First-principles data

## monoclinic CoPdSi2 in No. 4
SCAN results
DOS near EF (about ±0.2 eV): 0.406 states/eV per atom

## HfTi3Si2Ge2 in Pm, +1% uniaxial strain along [100]
DFT-LDA results
DOS near EF (about ±0.2 eV): 0.294 states/eV per atom

## trigonal ZrRuN2 in No. 164
r²SCAN results
DOS near EF (about ±0.2 eV): 0.557 states/eV per atom

## ZrTiN2 in R-3m, +2% biaxial strain in the (0001) plane
GGA-PBEsol results
DOS near EF (about ±0.2 eV): 0.396 states/eV per atom
total energy per atom referenced to zero strain: 11.93 meV atom⁻¹
half-trace of the in-plane stress tensor (compression negative): 9.051 GPa

## monoclinic V4GeSn3 in No. 10
r²SCAN results
remark: doubtful
DOS near EF (about ±0.2 eV): 0.794 states/eV per atom
spin polarization near EF: 5.72 %
maximum atom-resolved spin moment: 1.837 μB

## tetragonal Ni6GaAl in No. 123, +1% biaxial strain in the (001) plane
GGA-PBEsol results
DOS near EF (about ±0.2 eV): 0.921 states/eV per atom
spin polarization near EF: -40.75 %
maximum atom-resolved spin moment: 0.255 μB
total energy per atom referenced to zero strain: 1.341 meV atom⁻¹
half-trace of the in-plane stress tensor (compression negative): 2.038 GPa

## V2SSe3 in P3m1, on the lattice of W2SSe3
DFT-LDA results
DOS near EF (about ±0.2 eV): 0.803 states/eV per atom
spin polarization near EF: -9.41 %
maximum atom-resolved spin moment: 0.512 μB

## cubic CuS in No. 225, on the lattice of CuSe
GGA-PBE results
DOS near EF (about ±0.2 eV): 0.670 states/eV per atom
mean Fermi velocity ⟨vF⟩: 6.342 10⁵ m/s